Computed values

Crystal; Space group; Case; Method; Remark; Isotropic ⁶⁹Ga hyperfine coupling a [MHz]; Axial ⁶⁹Ga hyperfine coupling b (A∥ = a + 2b) [MHz]
beta-Ga2O3; C2/m; Be on Ga's site next to Ge on Ga's site, charge +1, spin 1/2, on the Ga site with 4 O at a mean 1.84 Å and the Ga site with 4 O at a mean 1.84 Å, about C1 symmetry, nucleus: Ga with 6 O at 1.91 to 2.12 Å, 2.12 Å from the atom with the most spin; HSE06 hybrid DFT; the isotropic part lacks core polarization; -43.4; -0.72
wurtzite GaN; P63mc, no. 186; Fe incorporated on the Ga sublattice paired with Zn incorporated on the Ga sublattice, charge 0, spin 2, about C1 symmetry, nucleus: Ga with 4 N at 1.94 to 1.96 Å, 3.2 Å from the atom with the most spin; r²SCAN on HSE06 geometries; "the isotropic part lacks core polarization; in a test radical the isotropic part was over 25% off the all-electron value"; 22.9; 2.00